HSE06 run on antiperovskite BiCa3N, bismuth vacancy (VBi) (remark: further charges may be stable) finished: transition level above valence band (+2/+1) = 0.09 eV, transition level below conduction band (+2/+1) = 0.96 eV, transition level above valence band (+1/0) = 1.05 eV, transition level below conduction band (+1/0) = 0.00 eV
r2SCAN+rVV10 run on LaInO3(110) deposited on trigonal GeO2(10-10) finished: work of separation = 1.62 J/m², shortest distance across = 1.79 Å, interface dipole = -1.42 eV
r2SCAN with HSE06 band edges run on Ca–CdZnTe2(001) interface (remark: this method failed a lab check: a barrier's change between two contacts on one III–V crystal; this method failed a lab check: a barrier's change between two nitrides or other such compounds on Si or Ge) finished: electron barrier = -0.09 eV
r2SCAN + SOC run on BaP4Te2 (space group Pnma) (remark: The undoped crystal's own electrons and holes change the coefficient by 10 μV/K or more up to 10¹⁸ per cm³ at 900 K, and the second set's often at heavier doping and lower temperature too. Those values hang on the gap, and on giving electrons and holes the same relaxation time. r2SCAN usually makes a gap too narrow. HSE06 gives these bands a gap of 1.64 eV) finished: undoped Seebeck coefficient with scattering by density of states (600 K) = -882 μV/K
r2SCAN run on SnSbO4 (space group Cmmm), T/K = 600 finished: lattice thermal conductivity within one 100 nm grain (a) = 2.8 W/(m K), lattice thermal conductivity within one 100 nm grain (b) = 3.0 W/(m K), lattice thermal conductivity within one 100 nm grain (c) = 4.1 W/(m K)
r2SCAN run on Mg2La3Ca2 (space group Cmmm) finished: states at the Fermi level per eV per atom of its element (Ca 3d) = 0.81, states at the Fermi level per eV per atom of its element (La 5d) = 1.21, states at the Fermi level per eV per atom of its element (La 4f) = 0.12
r2SCAN with HSE06 band edges run on Hf2Y2O5Se2 (space group I4/mmm), niobium replacing hafnium (NbHf), at the allowed chemical potentials that minimize its formation energy (remark: further charges may be stable) finished: formation energy with Fermi level at valence band top (charge +1) = -0.56 eV, formation energy with Fermi level at valence band top (charge 0) = 1.08 eV, formation energy with Fermi level at valence band top (charge -1) = 3.68 eV, formation energy with Fermi level at valence band top (charge -3) = 10.83 eV
r2SCAN run on RhLaSbO6 (space group P312) finished: rms displacement at 298 K (La, c) = 0.067 Å, rms displacement at 298 K (La, perpendicular to c) = 0.085 Å, rms displacement at 298 K (Rh, c) = 0.070 Å, rms displacement at 298 K (Rh, perpendicular to c) = 0.057 Å, rms displacement at 298 K (Sb, c) = 0.071 Å, rms displacement at 298 K (Sb, perpendicular to c) = 0.059 Å
r2SCAN + SOC run on Pt3Ni2Fe (space group Cmmm) finished: magnetic anisotropy constant = 3.01 MJ/m³, magnetic anisotropy energy = 0.50 meV per magnetic atom, magnetic anisotropy field = 8.3 T, magnetic hardness parameter = 2.13, bound on the energy product = 166 kJ/m³
r2SCAN run on MnRhPt2 (space group P4/mmm) finished: field gradient Vzz (Pt) = -4.86 ×10²¹ V/m², field gradient's asymmetry (Pt) = 0.43
r2SCAN run on Zn3AuY3 (space group Imm2) finished: field gradient Vzz (Au) = 37.1 ×10²¹ V/m², field gradient's asymmetry (Au) = 0.35, quadrupole coupling size (Au) = 491 MHz, highest NQR line (Au) = 250 MHz
r2SCAN run on Tl3CrTi2S6 (space group C2/m) finished: volume = 21.3 Å³/atom
r2SCAN run on Al4GeS7 (space group Pmn21) finished: rms displacement along one axis at 0 K (Al) = 0.054 Å, rms displacement along one axis at 0 K (Ge) = 0.050 Å, rms displacement along one axis at 0 K (S) = 0.061 Å
r2SCAN+rVV10 run on CdAg2GeTe2Se2 (space group Fmm2) finished: rms displacement along one axis at 0 K (Ag) = 0.058 Å, rms displacement along one axis at 0 K (Cd) = 0.051 Å, rms displacement along one axis at 0 K (Ge) = 0.044 Å, rms displacement along one axis at 0 K (Te) = 0.045 Å, rms displacement along one axis at 0 K (Se) = 0.048 Å
r2SCAN+rVV10 run on K6Br5 (space group C2/m) finished: energy of formation = -1.76 eV/atom
HSE06 + SOC run on Sn3TeSeS (space group P21/m) finished: undoped Seebeck coefficient (best conducting, 900 K) = -7 μV/K
r2SCAN run on Ca6CoC2N7 (space group P21212), T/K = 300 finished: frequency below which heat is carried (50%) = 80 cm-1, frequency below which heat is carried (90%) = 197 cm-1
r2SCAN+U run on K2Co(H2P2O7)2·2H2O (space group P-1), T/K = 300 finished: heat capacity weighted anharmonic linewidth percent of frequency = 4.4
r2SCAN run on Cu3SiO4 (space group I-42m) finished: permittivity at 633 nm (ε1) = 2.5
r2SCAN+rVV10 with HSE06 band edges run on film of CuBr(110) on Bi2O2Se(103) finished: conduction offset (film less substrate) = 1.89 eV
HSE06 + SOC run on WMoS4 (space group P-3m1), electrons finished: highest power factor over relaxation time (300 K) = 13 ×10¹⁰ W/(m K² s), highest power factor over relaxation time (600 K) = 35 ×10¹⁰ W/(m K² s), highest power factor over relaxation time (900 K) = 56 ×10¹⁰ W/(m K² s)
HSE06 + SOC run on NpNa5O6 (space group C2/m), electrons as charge carriers (remark: The electrons are so heavy that they may hop rather than move in bands, which the calculation assumes) finished: Seebeck coefficient at 900 K (doping 1e+18 per cm³) = -826 μV/K, Seebeck coefficient at 900 K (doping 1e+19 per cm³) = -628 μV/K, Seebeck coefficient at 900 K (doping 1e+20 per cm³) = -429 μV/K, Seebeck coefficient at 900 K (doping 1e+21 per cm³) = -226 μV/K
r2SCAN run on K2AmTeO6 (space group Fm-3m) finished: other spins edge below the valence band top = 0.58 eV, other spins edge above the conduction band bottom = 1.93 eV
r2SCAN run on Mg2SrBa3 (space group P4/mmm) finished: net moment = 0.00 μB/atom
r2SCAN run on IrZrP (space group Pnma) finished: field gradient Vzz (Ir) = 3.63 ×10²¹ V/m², field gradient's asymmetry (Ir) = 0.08
r2SCAN run on PdIrNb2 (space group P4/mmm) finished: field gradient Vzz (Nb) = -0.95 ×10²¹ V/m², quadrupole coupling size (Nb) = 7.35 MHz, field gradient Vzz (Ir) = 3.85 ×10²¹ V/m², field gradient's asymmetry (Ir) = 0.00
r2SCAN+rVV10 run on Cs3Ge2H4 (space group C2/c) finished: net moment = 0.00 μB/atom
r2SCAN run on In2AuPd6 (space group C2/m) finished: field gradient Vzz (Au) = -2.36 ×10²¹ V/m², field gradient's asymmetry (Au) = 0.65, quadrupole coupling size (Au) = 31.2 MHz, highest NQR line (Au) = 16.7 MHz
r2SCAN run on OsTl2Na2O6 (space group C2/m) finished: field gradient Vzz (Os) = 8.65 ×10²¹ V/m², field gradient's asymmetry (Os) = 0.84, quadrupole coupling size (Os) = 180 MHz, highest NQR line (Os) = 100 MHz
r2SCAN run on Zn9Au4La (space group I4/mcm), 197Au Mössbauer spectrum finished: quadrupole splitting (Au) = 0.98 mm/s, field gradient Vzz (Au) = 8.00 ×10²¹ V/m², field gradient's asymmetry (Au) = 0.98
r2SCAN run on IrCoMo2 (space group Pmm2) finished: quadrupole coupling size (Ir) = 96.7 MHz, highest NQR line (Ir) = 51.8 MHz
r2SCAN run on ScAuSrSe3 (space group C2/m) finished: quadrupole coupling size (Au) = 148 MHz, highest NQR line (Au) = 75.0 MHz